HSE06 on r2SCAN geometries gives an O atom (bonded to 1 In, 1 Ga and 2 Zn; to 2 Ga and 2 Zn without the defect; 3.01 Å from the defect) at interstitial H (charge -1; as a hydroxyl; nearest metals Ga at 2.3 Å, Zn at 2.5 Å, Zn at 2.6 Å, In at 3.0 Å and Zn at 3.1 Å) in amorphous InGaZnO4 (cooled at 3 K/ps) (remark: such values missed their lab check; a learned potential made the glass; it may ionize in a larger cell; metals trap two of the electrons, and in HSE06 such forms are almost never as stable as charge +1) a ¹⁷O C_Q of -2.26 MHz.